Computed values

| compound | space group | case | functional | remark | result |
|---|---|---|---|---|---|
| CrW | Imma, no. 74 | - | DFT-PBEsol | - | electronic density of states near the Fermi level (within about 0.2 eV) 0.611 states/eV per atom; ⟨v_F⟩ 5.300 10⁵ m/s |
| CuRh3Ca2Sb4 | P-4m2, no. 115 | neutral V_Sb defect (site 1 of 3), 30-site supercell, all Δμ = 0 relative to the elemental phases | hybrid DFT (HSE06) | doubtful: it includes the strain energy of another functional's geometry | energy of formation 2.04 eV |
| VOCl | Pmmn, no. 59 | freestanding sheet, layer count 2 | hybrid DFT (HSE06) | doubtful: this k-mesh is coarse for a metal | electron affinity (EA) 4.67 eV |
| Ga3Nb5 | - | (101) slab, thickness ~11 Å, Hf replacing the outermost Nb atoms | DFT-PBEsol | - | avg. NN distance r_NN 2.645 angstrom; thickness excluding van der Waals radii 10.26 angstrom; distance from a substituted site to the nearest host atom in the film 2.717 angstrom |
| MgTiNi4 | F-43m | - | hybrid DFT (HSE06) | - | electronic density of states near the Fermi level (within about 0.4 eV) 0.522 states/eV per atom |
| L12 Co3V | - | Zn_V defect, substitution level 1/8 | optPBE-vdW | - | electronic density of states near the Fermi level (within about 0.4 eV) 1.165 states/eV per atom |
| AuMgCa2 | P4/mmm, no. 123 | neutral Ca_Mg defect, 32-site supercell, all Δμ = 0 relative to the elemental phases | DFT (r2SCAN) | - | energy of formation 0.33 eV |
| C15 TiCo2 | Fd-3m | Cr substituting for Co, 25% Cr | hybrid DFT (HSE06) | - | electronic density of states near the Fermi level (within about 0.4 eV) 0.625 states/eV per atom |
| Fe6IrGa | R-3m | - | PBEsol+DMFT | - | maximum long-time d-shell magnetic moment in the paramagnetic phase 2.220 μ_B; highest instantaneous on-site magnetic moment of the d electrons 2.577 μ_B |
| ZnAuYLa | P4mm, no. 99 | (110)-oriented surface, 7.7 Å thick film | SCAN+rVV10 | - | WF 3.32 eV |
| NiMo3 | Pm-3n, no. 223 | Co_Ni defect, substitution level 1/8 | SevenNet-l3i5 (machine-learned potential) | - | substitution energy 0.31 eV |
| AgBC4N4 | P-43m, no. 215 | - | MVS | doubtful | reciprocal of the direction-averaged inverse hole effective mass 5.416 m_0 |